Relaxed structures from a DFT study of one triplet O2 molecule in amorphous GeS2

They can include metastable forms, forms that only their symmetry keeps from distorting, and reference structures, such as a clean host or a free molecule. Many lattices were held, and may come from another functional. Learned potentials proposed many of the starting structures, and made any amorphous part.

A cell of the film with one added O2 (34 Ge, 2 O and 68 S atoms, net moment 2 μB), relaxed in r2SCAN+rVV10:
104
Lattice="13.7177 0.3392 -0.3942 0.3244 13.7285 0.0822 -0.3886 0.0841 14.7193" pbc="T T T"
Ge 4.35 10.173 -0.048
S 10.089 7.995 0.081
S 12.816 9.999 0.121
S 13.117 2.502 0.179
S 2.219 10.726 0.248
Ge 4.971 7.43 0.425
S 2.917 6.514 0.654
S 6.893 6.354 0.761
S 10.352 4.414 0.926
Ge 8.734 13.143 0.946
Ge 8.677 2.995 1.223
S 13.065 6.56 1.322
S 2.599 0.39 1.417
S 9.988 0.998 1.429
Ge 11.897 8.473 1.375
S 9.45 11.134 1.355
S 4.521 3.429 1.478
S 6.531 0.355 1.629
S 5.178 9.187 1.78
S 13.359 12.987 2.141
Ge 0.532 1.024 2.316
Ge 3.412 5.16 2.325
S 11.2 3.85 2.698
S 7.637 3.579 3.094
Ge 11.72 13.765 3.298
S 1.664 4.306 3.427
S 9.289 6.728 3.367
S 11.748 9.201 3.474
Ge 0.407 6.127 3.679
S 4.894 6.132 3.696
Ge 6.471 0.198 3.841
Ge 9.447 4.596 3.932
S 4.64 1.402 4.183
S 1.583 7.967 4.181
S 6.27 11.79 4.201
S 10.603 12.088 4.218
S 11.965 1.674 4.627
Ge 11.039 7.397 4.574
S 12.747 6.013 5
Ge 3.563 7.354 5.044
S 8.133 1.022 5.094
S 3.97 9.609 5.355
Ge 9.542 12.972 5.966
S 9.669 4.257 6.12
S 6.804 6.753 6.267
O 12.669 9.627 6.327
S 0.483 12.156 6.307
Ge 12.499 0.408 6.4
Ge 4.702 1.652 6.382
Ge 6.33 11.769 6.406
S 10.156 7.926 6.558
S 2.546 2.112 6.663
S 6.136 3.347 6.824
O 11.88 10.416 6.845
S 3.308 6.146 6.912
Ge 8.834 6.177 6.961
S 8.441 11.343 7.028
S 4.967 10.074 7.094
Ge 5.375 5.391 7.345
S 10.944 13.6 7.553
S 5.96 13.681 7.597
S 13.385 1.709 7.974
Ge 1.1 11.559 8.382
Ge 1.883 1.056 8.507
S 1.638 9.403 8.519
S 2.905 12.713 8.937
S 13.437 5 9.026
S 10.416 3.093 9.14
S 9.047 6.207 9.173
S 5.359 5.778 9.547
S 12.099 8.43 9.5
S 13.224 11.95 9.574
S 2.706 2.356 10.089
Ge 7.381 5.134 10.237
Ge 0.103 9.48 10.157
S 7.174 2.913 10.433
Ge 12.072 3.883 10.396
Ge 13.056 6.661 10.46
S 9.52 13.659 10.49
Ge 9.248 2.14 10.76
S 13.021 2.039 11.208
S 1.33 7.002 11.657
S 11.674 5.558 11.835
Ge 2.335 1.629 12.189
S 7.912 6.125 12.191
S 0.927 8.96 12.161
S 9.69 10.62 12.268
Ge 9.881 12.833 12.526
S 1.696 13.382 12.58
S 9.934 2.755 12.782
S 4.546 5.131 12.758
Ge 11.878 1.683 13.118
Ge 11.373 8.96 13.085
S 4.359 1.602 13.155
S 4.364 8.6 13.219
S 1.548 3.429 13.285
S 11.865 13.193 13.419
S 7.985 13.515 13.502
Ge 6.546 5.167 13.661
Ge 3.63 3.52 14.023
S 4.79 12.203 14.109
S 6.979 3.015 14.161
Ge 8.221 9.99 14.24
Ge 2.657 12.841 14.537

A cell of the film with one added O2 (34 Ge, 2 O and 68 S atoms, net moment 2 μB), relaxed in r2SCAN+rVV10:
104
Lattice="13.7177 0.3392 -0.3942 0.3244 13.7285 0.0822 -0.3886 0.0841 14.7193" pbc="T T T"
S 12.675 10.001 0.026
S 12.977 2.452 0.106
S 9.958 7.996 0.058
S 2.093 10.655 0.171
Ge 4.859 7.4 0.351
S 2.804 6.485 0.573
S 6.773 6.316 0.687
S 10.223 4.391 0.86
Ge 8.572 13.124 0.892
Ge 8.537 2.988 1.171
S 12.94 6.561 1.243
Ge 11.793 8.488 1.318
S 9.301 11.118 1.295
S 2.423 0.324 1.373
S 9.832 0.976 1.371
S 4.387 3.384 1.389
S 6.378 0.346 1.587
S 5.068 9.153 1.71
S 13.158 12.928 2.091
Ge 3.292 5.122 2.239
Ge 0.347 0.959 2.262
S 11.076 3.839 2.633
S 7.521 3.59 3.049
Ge 11.518 13.714 3.245
S 1.535 4.278 3.334
S 9.196 6.752 3.3
S 11.694 9.216 3.426
Ge 0.295 6.109 3.593
S 4.775 6.088 3.618
Ge 6.308 0.199 3.8
Ge 9.338 4.618 3.867
S 4.488 1.421 4.131
S 1.479 7.942 4.091
S 6.091 11.798 4.17
S 10.38 12.048 4.173
Ge 10.953 7.414 4.505
S 11.77 1.615 4.576
S 12.639 5.998 4.916
Ge 3.457 7.335 4.955
S 7.963 1.014 5.066
S 3.873 9.585 5.239
Ge 9.346 12.946 5.932
S 9.568 4.305 6.059
S 6.718 6.777 6.187
S 0.146 11.977 6.227
Ge 4.543 1.671 6.331
Ge 6.135 11.77 6.378
Ge 12.62 14.056 6.417
S 10.097 7.99 6.481
S 2.384 2.119 6.61
S 6.007 3.351 6.767
S 3.216 6.161 6.844
Ge 8.757 6.238 6.899
S 4.777 10.059 7.031
S 8.237 11.334 7.01
Ge 5.287 5.413 7.271
S 10.753 13.55 7.517
S 5.766 13.688 7.566
S 13.222 1.621 7.891
Ge 0.879 11.47 8.278
Ge 1.72 0.979 8.408
S 1.415 9.315 8.389
S 2.718 12.617 8.749
S 13.296 4.931 8.941
S 10.271 3.051 9.068
S 8.968 6.217 9.112
S 5.278 5.825 9.469
S 11.936 8.361 9.459
S 13.056 11.874 9.52
Ge 13.66 9.746 9.686
S 2.568 2.25 10.004
Ge 7.285 5.146 10.162
Ge 11.937 3.82 10.321
S 7.037 2.928 10.364
Ge 12.929 6.592 10.38
O 6.33 11.498 10.446
S 9.328 13.631 10.434
O 5.296 10.839 10.48
Ge 9.095 2.111 10.691
S 12.875 1.971 11.133
S 1.219 6.932 11.534
S 11.562 5.489 11.771
Ge 2.203 1.56 12.115
S 7.797 6.114 12.13
S 0.825 8.885 12.059
S 9.518 10.591 12.204
Ge 9.71 12.804 12.466
S 1.561 13.317 12.518
S 9.791 2.721 12.712
S 4.423 5.091 12.671
Ge 11.729 1.638 13.046
Ge 11.204 8.934 13.025
S 4.231 1.552 13.073
S 4.264 8.571 13.144
S 1.42 3.372 13.195
S 11.699 13.154 13.35
S 7.817 13.487 13.449
Ge 6.42 5.138 13.58
Ge 3.503 3.475 13.93
S 6.85 2.99 14.1
S 4.654 12.179 14.065
Ge 8.07 9.966 14.189
Ge 2.508 12.786 14.486
Ge 3.844 10.219 14.601

A cell of the film (34 Ge and 68 S atoms), relaxed in r2SCAN+rVV10:
102
Lattice="13.7177 0.3392 -0.3942 0.3244 13.7285 0.0822 -0.3886 0.0841 14.7193" pbc="T T T"
S 13.071 2.54 0.144
S 10.048 8.085 0.1
S 12.764 10.088 0.056
S 2.18 10.734 0.214
Ge 4.947 7.484 0.4
S 2.892 6.568 0.616
S 6.862 6.401 0.73
S 10.319 4.486 0.898
Ge 8.656 13.22 0.933
Ge 8.632 3.085 1.21
S 13.032 6.65 1.282
S 9.385 11.214 1.338
S 2.51 0.402 1.417
S 9.92 1.071 1.408
S 4.471 3.468 1.431
Ge 11.887 8.578 1.354
S 6.463 0.449 1.618
S 5.152 9.234 1.763
S 13.24 13.017 2.132
Ge 0.437 1.043 2.301
Ge 3.379 5.207 2.284
S 11.171 3.933 2.672
S 7.614 3.686 3.088
S 9.287 6.845 3.337
Ge 11.601 13.81 3.282
S 1.622 4.363 3.38
S 11.786 9.313 3.46
Ge 0.379 6.193 3.635
S 4.863 6.173 3.663
Ge 6.383 0.294 3.829
Ge 9.433 4.712 3.907
S 1.564 8.028 4.123
S 4.565 1.519 4.161
S 6.159 11.893 4.192
S 10.459 12.146 4.208
Ge 11.041 7.513 4.542
S 11.848 1.713 4.614
S 12.724 6.095 4.96
Ge 3.537 7.42 4.996
S 8.037 1.108 5.098
S 3.923 9.676 5.303
Ge 9.425 13.044 5.965
S 9.66 4.4 6.099
S 6.805 6.867 6.224
S 0.208 12.063 6.246
Ge 12.372 0.419 6.367
Ge 4.626 1.766 6.361
Ge 6.215 11.862 6.397
S 10.18 8.09 6.516
S 2.469 2.214 6.652
S 6.094 3.441 6.799
S 3.302 6.245 6.885
Ge 8.846 6.334 6.935
S 8.316 11.425 7.029
S 4.884 10.136 7.064
Ge 5.375 5.502 7.308
S 10.83 13.647 7.553
S 5.842 13.777 7.589
S 13.31 1.698 7.928
Ge 0.949 11.546 8.291
Ge 1.808 1.051 8.437
S 1.478 9.388 8.39
S 2.8 12.683 8.748
S 13.399 5.004 8.971
S 10.36 3.145 9.109
S 9.055 6.314 9.149
S 5.365 5.911 9.506
S 12.024 8.435 9.494
S 13.142 11.952 9.546
S 2.664 2.312 10.039
Ge 0.03 9.484 10.101
Ge 7.374 5.24 10.2
S 7.13 3.021 10.402
Ge 12.038 3.9 10.355
Ge 13.031 6.668 10.405
S 9.429 13.727 10.479
Ge 9.188 2.209 10.736
S 12.964 2.047 11.169
S 1.326 7.012 11.54
S 11.671 5.57 11.805
S 0.932 8.965 12.072
Ge 2.298 1.636 12.155
S 7.886 6.206 12.171
S 9.596 10.685 12.251
Ge 9.8 12.897 12.512
S 1.653 13.396 12.559
S 4.512 5.178 12.712
S 9.887 2.817 12.755
S 4.325 1.637 13.117
Ge 11.82 1.726 13.086
Ge 11.282 9.021 13.058
S 1.511 3.452 13.226
S 4.351 8.656 13.195
S 11.787 13.244 13.401
S 7.908 13.588 13.49
Ge 6.509 5.228 13.621
Ge 3.591 3.561 13.97
S 6.944 3.083 14.142
S 4.742 12.262 14.119
Ge 8.152 10.05 14.239
Ge 2.594 12.865 14.529
Ge 3.932 10.303 14.653
